First-principles data

intermetallic Mg3Hf3Zr (P63/m, #176), neutral missing Hf atom (VHf), 28-atom host supercell, chemical potentials taken from the elemental phases | SCAN+rVV10 (remark: doubtful: it includes the strain energy of another functional's geometry) | defect formation enthalpy ΔH_f 1.9 eV
intermetallic Pt7Ag6 (R-3m, #166) | PET-OMat-S (machine-learned potential) | average volume per atom 17 Å³/atom
scandium selenide Sc3Se (P1, #1) | SOGGA | electronic DOS in a window of about ±0.4 eV centered on the Fermi energy 1.200 states/eV per atom
BaSrPtO3 (C2/m), Cl substituting for O (site 2 of 3), 1 in 18 | HSE06 hybrid DFT | calculated maximum bandgap in the neighbourhood of the Fermi energy 1.638 eV | calculated occupied-unoccupied gap 0.000 eV
MgLaAu2Zn2 (P-3m1), (10-10) surface, 11.6 Å film | r2SCAN meta-GGA | specific surface energy 1.3 J/m^2
ferroelectric LiTaO3 (R3c), Pb substituting for Ta, 1 in 8 | r2SCAN meta-GGA | a-axis lattice constant 5.156 Å | cell parameter along the c axis 13.93 Å | mean distance between the dopant and its 6 nearest neighbours 2.135 Å | per-atom volume change ΔV/V_0 1.695 %
monoclinic Lu2O3 (C2/m), (100) surface, 11.2 Å film | HISS | calculated minimum vertical band gap 5.391 eV [observed: bulk Lu2O3 (cubic, Ia-3): band gap = 5.8 eV]
intermetallic Ti5WCo4(110) (P4/mmm, #123), film 8.5 angstroms in thickness | r²SCAN+rVV10 | specific surface energy 2.4 J/m^2
Zr4CoPt (P4/mcc), (101) surface, 4.1 Å film | HSE03 | calculated band gap 0.0 eV
tantalum tungsten carbide Ta3W2C5 (Immm, #71) | DFT (PBEsol) | formation energy from the elements -0.3 eV atom⁻¹
ScPt4Al3 (R-3m) | r2SCAN meta-GGA | average volume per atom 16 Å³/atom
niobium silicide NbSi (P213, #198), substitutional vanadium impurity at the Nb site, 1-in-16 replacement | PET-OMat-S (machine-learned potential) | substitution energy 0.4 eV
BaNOY(100) (Pca21, #29), film 10.7 angstroms in thickness | r²SCAN+rVV10 | ionisation energy 2.7 eV
InGa3Se4 (Pmm2), Sb substituting for Se (site 2 of 4), 1 in 16 | r²SCAN+D3(BJ) | a-axis lattice constant 3.845 Å | unit-cell parameter b 16.30 Å | cell parameter along the c axis 6.649 Å | mean distance between the dopant and its 3 nearest neighbours 2.673 Å | per-atom volume change ΔV/V_0 0.605 %
ordered ZnS0.25Te0.75(100) (I-42m, #121), film 11.8 angstroms in thickness | HSE06 hybrid DFT | specific surface energy 0.7 J/m^2
francium scandium silver chloride Fr2ScAgCl6 (Fm-3m, #225) | HLE16 | calculated band gap 3.8 eV